Relaxed structures from a DFT study of interstitial Ni at the As core of the Frank partial of vacancy type in GaAs (F-43m)

They can include metastable forms and reference structures, such as a clean host or a free molecule. Learned potentials proposed many of the starting structures, and made any amorphous part.

The defect in the dipole's cell (As308Ga308Ni, charge +1, net moment 1 μB), relaxed in r2SCAN:
617
Lattice="21.3215 -21.2769 -1.8854 20.0624 21.2769 1.9412 0 0 16.0337" pbc="T T T"
Ga 10.269 -3.669 -0.066
Ga 14.814 -7.398 0.047
Ga 7.859 -6.651 0.042
As 21.711 -5.309 0.05
As 28.503 -5.187 0.044
As 14.847 -4.964 0.038
Ga 17.195 -4.344 0.044
As 7.9 -4.181 0.029
Ga 3.356 -2.963 0.027
As 24.107 -2.107 0.038
As 17.259 -1.924 0.048
Ga 29.545 -1.694 0.04
Ga 19.571 -1.176 0.044
Ga 26.369 -1.221 0.031
Ga 12.694 -0.846 0.021
As 3.5 -0.478 0.036
As 19.107 -18.345 0.092
Ga 21.492 -17.581 0.094
As 21.57 -15.118 0.083
Ga 23.919 -14.334 0.086
Ga 16.942 -14.105 0.08
As 23.954 -11.871 0.071
As 16.999 -11.641 0.07
Ga 19.343 -10.951 0.071
Ga 26.264 -11.027 0.073
Ga 12.43 -10.41 0.075
As 26.281 -8.571 0.059
As 19.379 -8.502 0.06
As 12.446 -7.955 0.079
Ga 21.699 -7.754 0.062
Ga 28.52 -7.588 0.05
As 33.071 -7.455 0.079
Ga 35.277 -6.261 0.083
Ga 24.01 -4.541 0.051
Ga 30.556 -3.876 0.057
As 35.282 -3.736 0.07
Ga 37.641 -2.852 0.068
As 37.711 -0.357 0.054
As 12.784 1.446 0.79
As 11.639 4.699 1.678
As 11.325 -4.488 2.045
As 4.506 -3.834 2.033
Ga 6.895 -3.17 2.05
As 20.695 -2.019 2.042
As 27.731 -1.95 2.045
Ga 23.002 -1.248 2.044
Ga 16.095 -1.09 2.027
As 34.068 -0.305 2.048
Ga 4.812 0.316 2.014
Ga 31.876 0.994 2.034
As 22.993 1.179 2.031
As 16.274 1.305 2.023
Ga 25.301 1.954 2.031
Ga 18.54 2.096 2.022
As 4.965 2.818 1.987
As 32.157 3.475 2.023
Ga 7.363 3.606 2.015
Ga 34.541 4.029 2.026
As 25.305 4.361 2.02
As 18.534 4.525 2.008
Ga 27.65 4.927 2.019
Ga 14.038 5.248 1.982
Ga 20.826 5.305 2.011
As 7.337 6.178 1.969
As 34.649 6.515 2.014
As 27.727 7.36 2.006
Ga 9.464 7.522 2.034
As 20.851 7.743 1.999
Ga 30.105 7.862 2.009
Ga 23.165 8.48 2.001
Ga 16.366 8.591 2.022
As 9.542 9.995 1.959
As 30.124 10.319 1.999
As 23.187 10.922 1.99
As 16.311 11.029 1.989
Ga 11.683 11.334 1.99
Ga 25.527 11.599 1.992
Ga 18.618 11.869 1.986
As 25.558 14.045 1.979
As 18.639 14.323 1.973
Ga 20.979 15.104 1.975
As 21.046 17.563 1.963
As 22.682 -18.404 2.1
Ga 17.937 -17.493 2.096
As 25.109 -15.139 2.086
As 18.058 -15.015 2.085
Ga 20.415 -14.278 2.089
Ga 27.446 -14.277 2.086
As 20.474 -11.815 2.076
As 27.465 -11.774 2.075
As 13.547 -11.34 2.069
Ga 22.807 -11.042 2.078
Ga 15.898 -10.722 2.071
Ga 29.667 -10.588 2.07
As 22.84 -8.585 2.066
As 15.924 -8.272 2.063
As 29.752 -8.131 2.063
Ga 25.147 -7.759 2.067
As 8.959 -7.57 2.051
Ga 18.27 -7.628 2.062
Ga 11.309 -6.973 2.053
Ga 31.89 -6.766 2.077
As 25.152 -5.31 2.056
As 18.299 -5.191 2.052
Ga 20.612 -4.456 2.053
Ga 27.41 -4.379 2.054
As 31.887 -4.261 2.065
Ga 13.737 -4.148 2.06
Ga 34.057 -2.929 2.065
As 13.723 -1.754 2.064
As 7.174 -0.655 2.057
Ga 38.952 0.453 2.054
As 14.133 7.649 2.058
As 12.622 1.698 3.281
Ga 14.983 2.089 3.91
As 19.971 20.875 3.949
As 12.45 -7.941 4.034
Ga 3.355 -2.951 4.027
As 17.251 -1.909 4.025
Ga 29.543 -1.693 4.027
Ga 19.565 -1.17 4.031
Ga 12.721 -0.633 4.042
As 3.504 -0.465 3.998
Ga 1.163 0.4 3.994
As 30.538 0.501 4.043
Ga 35.361 0.515 4.043
As 26.402 1.152 4.046
Ga 21.865 2.019 4.032
As 8.591 2.861 4.017
As 35.618 3.045 4.035
Ga 3.749 3.662 3.989
As 28.738 4.118 4.043
Ga 10.748 4.396 4.048
As 15.139 4.492 3.997
As 21.917 4.453 4.02
Ga 31.125 4.478 4.04
Ga 24.225 5.194 4.037
Ga 17.404 5.347 4.001
As 31.211 6.936 4.019
Ga 33.575 7.477 4.021
As 24.278 7.623 4.004
As 17.471 7.778 4.02
Ga 12.816 8.212 4.018
Ga 26.617 8.276 3.989
Ga 19.761 8.588 4.015
As 12.869 10.671 3.993
As 26.643 10.709 3.99
As 19.755 11.036 3.993
Ga 29.017 11.246 4
Ga 15.109 11.757 3.99
Ga 22.081 11.799 3.993
As 15.142 14.24 3.974
As 22.123 14.255 3.981
Ga 24.476 14.969 3.985
Ga 17.462 15.125 3.974
As 17.502 17.595 3.96
Ga 19.872 18.398 3.962
As 19.107 -18.345 4.104
Ga 21.492 -17.581 4.107
As 21.576 -15.119 4.095
Ga 23.929 -14.337 4.097
Ga 16.942 -14.111 4.086
As 23.959 -11.873 4.085
As 17 -11.646 4.074
Ga 19.344 -10.953 4.079
Ga 26.271 -11.031 4.087
Ga 12.436 -10.396 4.057
As 26.283 -8.574 4.075
As 19.382 -8.503 4.067
Ga 21.703 -7.755 4.069
Ga 28.518 -7.581 4.079
Ga 14.817 -7.388 4.075
As 33.068 -7.44 4.086
Ga 7.868 -6.635 4.058
Ga 35.274 -6.253 4.085
As 21.714 -5.31 4.058
As 28.501 -5.182 4.065
As 14.849 -4.954 4.077
Ga 24.015 -4.543 4.061
Ga 17.194 -4.329 4.052
As 7.917 -4.159 4.059
Ga 30.555 -3.874 4.07
As 35.28 -3.73 4.069
Ga 10.28 -3.61 4.14
Ga 37.639 -2.849 4.074
As 24.108 -2.11 4.053
Ga 26.372 -1.227 4.057
As 37.712 -0.353 4.058
Ga 8.345 0.24 4.123
As 19.566 1.262 4.056
As 10.659 6.929 4.057
As 10.388 -1.175 4.771
Ga 28.616 1.829 4.8
As 11.41 -4.649 6.049
As 4.485 -3.83 6.035
Ga 6.852 -3.125 6.038
As 20.665 -2.025 6.047
As 13.856 -1.539 6.04
Ga 16.208 -1.033 6.041
As 6.957 -0.571 6.026
Ga 4.679 0.364 6.018
Ga 31.936 0.872 6.045
As 22.946 1.17 6.036
As 16.048 1.368 6.029
Ga 25.225 1.916 6.036
Ga 18.381 2.113 6.03
As 4.94 2.851 6
As 32.156 3.411 6.032
As 11.992 3.563 6.007
Ga 7.341 3.688 6.002
Ga 34.528 4.019 6.038
As 25.342 4.344 6.025
As 18.507 4.536 6.018
Ga 13.901 5.083 6.011
Ga 27.672 5.062 6.024
Ga 20.81 5.295 6.02
As 7.313 6.241 5.989
As 34.648 6.507 6.028
As 14.012 7.521 5.999
As 27.713 7.459 6.014
Ga 9.431 7.617 5.994
As 20.879 7.736 6.008
Ga 30.108 7.881 6.017
Ga 16.263 8.522 6.002
Ga 23.187 8.486 6.009
As 9.511 10.073 5.979
As 30.133 10.334 6.007
As 23.196 10.927 5.997
As 16.285 10.981 5.989
Ga 11.673 11.354 5.984
Ga 25.539 11.591 6
Ga 18.595 11.847 5.991
As 25.57 14.046 5.991
As 18.63 14.308 5.979
Ga 20.973 15.1 5.98
As 21.046 17.562 5.967
As 22.682 -18.404 6.118
Ga 17.938 -17.492 6.107
As 25.109 -15.138 6.113
As 18.058 -15.014 6.094
Ga 20.415 -14.278 6.096
Ga 27.446 -14.276 6.117
As 20.475 -11.815 6.085
As 27.465 -11.773 6.104
As 13.537 -11.319 6.074
Ga 22.808 -11.041 6.087
Ga 15.898 -10.739 6.077
Ga 29.666 -10.586 6.113
As 22.841 -8.584 6.076
As 15.929 -8.296 6.066
As 29.752 -8.129 6.098
Ga 25.148 -7.759 6.079
As 8.978 -7.573 6.056
Ga 18.269 -7.63 6.068
Ga 11.36 -7.083 6.06
Ga 31.888 -6.761 6.09
As 25.154 -5.309 6.068
As 18.294 -5.195 6.056
Ga 20.606 -4.46 6.059
Ga 27.413 -4.379 6.075
As 31.886 -4.253 6.08
Ga 13.741 -3.992 6.051
Ga 34.072 -2.944 6.075
As 27.751 -1.951 6.062
Ga 22.976 -1.257 6.05
As 34.129 -0.335 6.058
Ga 38.961 0.452 6.063
As 10.386 -1.174 7.302
Ga 28.615 1.831 7.273
Ga 8.342 0.242 7.927
As 10.66 6.928 7.934
Ga 7.867 -6.633 8.048
As 14.847 -4.956 8.029
As 7.916 -4.158 8.023
Ga 10.278 -3.607 7.95
Ga 3.359 -2.95 8.039
Ga 26.369 -1.221 8.047
Ga 12.722 -0.637 8.035
As 3.506 -0.464 8.043
Ga 1.164 0.399 8.032
As 30.534 0.503 8.043
As 26.401 1.158 8.032
As 19.565 1.262 8.009
Ga 21.865 2.02 8.036
As 8.589 2.862 7.995
As 35.619 3.042 8.043
Ga 3.749 3.662 8.007
As 28.738 4.125 8.01
Ga 10.747 4.396 7.963
As 15.137 4.49 8.03
As 21.918 4.453 8.024
Ga 31.127 4.479 8.019
Ga 24.225 5.195 8.01
Ga 17.402 5.346 8.031
As 31.211 6.937 8.02
Ga 33.571 7.491 8.025
As 24.278 7.624 8.019
As 17.47 7.777 7.987
Ga 12.817 8.212 7.977
Ga 26.617 8.275 8.037
Ga 19.76 8.588 7.996
As 12.871 10.671 7.976
As 26.643 10.709 8.014
As 19.756 11.036 7.994
Ga 29.015 11.247 8.01
Ga 15.11 11.761 7.984
Ga 22.081 11.8 7.997
As 15.142 14.246 7.975
As 22.12 14.256 7.986
Ga 24.471 14.972 7.986
Ga 17.465 15.129 7.978
As 17.506 17.6 7.966
Ga 19.879 18.404 7.969
As 19.996 20.882 7.956
As 19.107 -18.345 8.115
Ga 21.492 -17.581 8.12
As 21.57 -15.118 8.106
Ga 23.918 -14.334 8.108
Ga 16.943 -14.107 8.097
As 23.953 -11.871 8.099
As 17.001 -11.644 8.085
Ga 19.343 -10.951 8.085
Ga 26.264 -11.026 8.1
Ga 12.431 -10.405 8.087
As 26.281 -8.571 8.092
As 19.38 -8.502 8.074
As 12.447 -7.947 8.088
Ga 21.7 -7.754 8.077
Ga 28.519 -7.586 8.107
As 33.071 -7.454 8.09
Ga 14.814 -7.391 8.052
Ga 35.277 -6.26 8.094
As 21.711 -5.309 8.064
As 28.503 -5.185 8.09
Ga 24.01 -4.54 8.068
Ga 17.193 -4.33 8.057
Ga 30.556 -3.876 8.091
As 35.282 -3.735 8.085
Ga 37.641 -2.851 8.083
As 24.106 -2.107 8.054
As 17.25 -1.91 8.061
Ga 29.545 -1.693 8.069
Ga 19.564 -1.17 8.059
As 37.712 -0.356 8.07
Ga 35.362 0.512 8.069
Ga 14.984 2.088 8.146
As 12.626 1.694 8.782
As 14.132 7.649 9.942
As 11.326 -4.488 10.05
Ga 13.738 -4.149 10.044
As 4.506 -3.834 10.042
Ga 6.894 -3.171 10.028
As 13.725 -1.756 10.018
As 7.174 -0.656 9.997
Ga 4.812 0.315 10.024
As 22.992 1.18 10.042
As 16.276 1.305 10.036
Ga 25.3 1.957 10.044
Ga 18.541 2.096 10.04
As 4.964 2.818 10.014
As 32.157 3.475 10.04
Ga 7.361 3.607 9.991
Ga 34.541 4.028 10.043
As 25.305 4.363 10.031
As 18.535 4.526 10.028
Ga 27.651 4.928 10.033
Ga 14.036 5.249 10.04
Ga 20.827 5.307 10.028
As 7.337 6.179 10.01
As 34.65 6.514 10.031
As 27.728 7.361 10.025
Ga 9.465 7.524 9.953
As 20.853 7.746 10.016
Ga 30.106 7.862 10.026
Ga 23.168 8.484 10.018
Ga 16.365 8.592 9.981
As 9.542 9.997 9.998
As 30.126 10.319 10.014
As 23.192 10.927 10.005
As 16.313 11.03 9.989
Ga 11.684 11.336 9.974
Ga 25.532 11.608 10.007
Ga 18.619 11.871 9.995
As 25.566 14.057 9.992
As 18.642 14.326 9.984
Ga 20.983 15.109 9.988
As 21.05 17.568 9.977
As 22.691 -18.409 10.125
Ga 17.934 -17.495 10.115
As 25.106 -15.153 10.114
As 18.055 -15.016 10.104
Ga 20.411 -14.278 10.107
Ga 27.439 -14.292 10.1
As 20.469 -11.815 10.094
As 27.461 -11.792 10.11
As 13.546 -11.34 10.081
Ga 22.799 -11.039 10.097
Ga 15.897 -10.722 10.083
Ga 29.681 -10.648 10.119
As 22.833 -8.583 10.085
As 15.923 -8.272 10.069
As 29.766 -8.178 10.112
Ga 25.138 -7.754 10.088
As 8.959 -7.57 10.058
Ga 18.269 -7.628 10.074
Ga 11.309 -6.973 10.063
Ga 31.899 -6.79 10.102
As 25.146 -5.305 10.077
As 18.298 -5.191 10.061
Ga 20.61 -4.455 10.066
Ga 27.401 -4.367 10.082
As 31.893 -4.281 10.09
Ga 34.059 -2.937 10.084
As 20.693 -2.018 10.053
As 27.726 -1.941 10.07
Ga 22.999 -1.246 10.058
Ga 16.096 -1.09 10.056
As 34.067 -0.309 10.065
Ga 38.952 0.452 10.072
Ga 31.876 0.993 10.051
As 11.634 4.7 10.335
As 12.785 1.446 11.269
As 10.984 6.722 11.745
Ga 11.026 2.995 11.948
Ga 12.933 8.271 11.92
As 12.449 -7.949 12.044
Ga 3.354 -2.964 12.039
As 17.26 -1.923 12.039
Ga 29.544 -1.695 12.045
Ga 19.572 -1.175 12.048
As 3.498 -0.478 12.004
Ga 1.161 0.395 12.01
Ga 21.876 2.019 12.048
Ga 15.067 2.12 11.955
As 8.551 2.574 11.987
Ga 3.767 3.644 12.018
As 15.164 4.514 12.038
As 21.929 4.452 12.031
Ga 17.44 5.354 12.035
As 31.211 6.936 12.036
Ga 33.574 7.477 12.036
As 24.275 7.624 12.022
As 17.445 7.786 12.014
Ga 26.615 8.277 12.006
Ga 19.746 8.589 12.023
As 12.891 10.702 11.98
As 26.643 10.71 12.004
As 19.753 11.037 12.005
Ga 29.017 11.246 12.013
Ga 15.134 11.773 11.994
Ga 22.08 11.799 12.007
As 15.151 14.25 11.984
As 22.123 14.255 11.994
Ga 24.476 14.969 11.999
Ga 17.471 15.13 11.987
As 17.505 17.599 11.975
Ga 19.875 18.4 11.977
As 19.972 20.877 11.963
As 19.106 -18.347 12.121
Ga 21.492 -17.586 12.124
As 21.571 -15.122 12.112
Ga 23.921 -14.339 12.114
Ga 16.938 -14.109 12.103
As 23.949 -11.875 12.102
As 16.995 -11.644 12.09
Ga 19.338 -10.952 12.095
Ga 26.257 -11.029 12.104
Ga 12.436 -10.401 12.07
As 26.276 -8.573 12.092
As 19.375 -8.503 12.082
Ga 21.695 -7.753 12.085
Ga 28.512 -7.584 12.096
As 33.08 -7.482 12.103
Ga 14.816 -7.395 12.082
Ga 7.859 -6.653 12.064
Ga 35.281 -6.266 12.102
As 21.707 -5.309 12.074
As 28.5 -5.184 12.083
As 14.849 -4.962 12.069
Ga 24.005 -4.538 12.077
Ga 17.197 -4.342 12.067
As 7.901 -4.183 12.053
Ga 30.555 -3.878 12.087
As 35.284 -3.74 12.086
Ga 37.642 -2.852 12.091
As 24.103 -2.106 12.068
Ga 26.364 -1.219 12.073
Ga 12.695 -0.843 12.056
As 37.711 -0.356 12.075
Ga 8.236 0.072 12.126
As 30.538 0.499 12.06
Ga 35.36 0.512 12.06
As 26.4 1.159 12.061
As 19.579 1.256 12.066
As 35.615 3.043 12.053
As 28.737 4.118 12.058
Ga 31.125 4.478 12.056
Ga 24.233 5.195 12.051
Ga 10.271 -3.672 12.157
As 10.349 -1.249 12.791
Ga 28.616 1.829 12.816
As 6.897 -0.703 14.043
Ga 4.659 0.323 14.035
As 16.086 1.34 14.046
Ga 18.42 2.104 14.048
As 4.991 2.807 14.017
As 32.154 3.411 14.049
Ga 7.449 3.538 14.02
As 11.713 3.971 14.029
As 25.344 4.346 14.042
As 18.543 4.529 14.034
Ga 13.945 5.136 14.028
Ga 27.675 5.062 14.04
Ga 20.839 5.296 14.036
As 7.29 6.111 14.005
Ni 11.359 6.214 14.022
As 34.645 6.507 14.044
Ga 9.398 7.369 14.002
As 27.712 7.458 14.03
As 14 7.587 14.016
As 20.86 7.737 14.024
Ga 30.107 7.882 14.033
Ga 16.286 8.547 14.018
Ga 23.173 8.483 14.026
As 9.577 9.875 13.993
As 30.131 10.334 14.022
As 23.189 10.922 14.013
As 16.292 11 14.006
Ga 11.704 11.294 14
Ga 25.533 11.581 14.015
Ga 18.604 11.853 14.007
As 25.561 14.033 14.005
As 18.632 14.313 13.994
Ga 20.974 15.097 13.995
As 21.044 17.559 13.981
As 22.691 -18.41 14.127
Ga 17.934 -17.492 14.121
As 25.107 -15.153 14.119
As 18.054 -15.013 14.11
Ga 20.41 -14.277 14.111
Ga 27.441 -14.292 14.136
As 20.469 -11.814 14.1
As 27.462 -11.793 14.101
As 13.534 -11.32 14.091
Ga 22.8 -11.039 14.102
Ga 15.895 -10.736 14.095
Ga 29.682 -10.651 14.096
As 22.833 -8.581 14.091
As 15.924 -8.292 14.084
As 29.767 -8.18 14.081
Ga 25.139 -7.754 14.092
As 8.969 -7.58 14.073
Ga 18.266 -7.635 14.086
Ga 11.357 -7.116 14.077
Ga 31.897 -6.786 14.099
As 25.148 -5.305 14.081
As 18.293 -5.201 14.074
As 11.412 -4.692 14.066
Ga 20.605 -4.463 14.077
Ga 27.404 -4.368 14.081
As 31.892 -4.274 14.089
Ga 13.753 -4.061 14.068
As 4.457 -3.869 14.052
Ga 6.824 -3.218 14.055
Ga 34.074 -2.953 14.091
As 20.668 -2.028 14.065
As 27.746 -1.942 14.071
As 13.873 -1.619 14.057
Ga 22.978 -1.257 14.068
Ga 16.222 -1.066 14.059
As 34.127 -0.34 14.074
Ga 38.96 0.449 14.08
Ga 31.936 0.872 14.061
As 22.951 1.169 14.054
Ga 25.228 1.918 14.054
Ga 34.526 4.019 14.054
As 10.347 -1.248 15.317
Ga 28.616 1.831 15.289
Ga 8.234 0.074 15.959
As 19.577 1.255 16.034
Ga 3.767 3.644 16.012
As 28.737 4.125 16.028
As 15.164 4.512 16.021
As 21.927 4.451 16.045
Ga 31.125 4.48 16.037
Ga 24.232 5.193 16.03
Ga 17.44 5.351 16.03
As 31.21 6.938 16.036
Ga 33.57 7.492 16.042
As 24.273 7.622 16.034
As 17.443 7.782 16.026
Ga 19.743 8.584 16.021
As 12.892 10.7 16.023
As 26.637 10.703 16.031
As 19.747 11.03 16.014
Ga 29.009 11.242 16.026
Ga 15.133 11.776 16.013
Ga 22.072 11.787 16.016
As 22.105 14.24 16.004
As 15.15 14.254 15.998
Ga 24.453 14.942 16.004
Ga 17.472 15.133 15.998
As 17.508 17.602 15.984
Ga 19.882 18.402 15.986
As 19.996 20.878 15.972
Ga 1.161 0.394 16.05
As 30.534 0.503 16.059
Ga 35.361 0.512 16.085
As 26.402 1.158 16.051
Ga 21.875 2.018 16.055
Ga 15.065 2.119 16.133
As 8.553 2.576 16.06
Ga 11.032 2.987 16.109
As 35.617 3.042 16.059
Ga 12.934 8.268 16.111
Ga 26.613 8.271 16.052
As 10.988 6.716 16.29
